Compound  Symmetry  System  Functional  Remark  Surface energy [J/m2]
KGaSb4  Pnma  (102) surface  r²SCAN+rVV10  perhaps lowered by a distortion  0.57